DFT results

| crystal | space group | functional | density [g/cm³] | energy above competing phases [meV/atom] |
|---|---|---|---|---|
| triclinic AuVCl$_6$ | P$\bar{1}$, no. 2 | r2SCAN+U+rVV10 | 3.79 | 16 |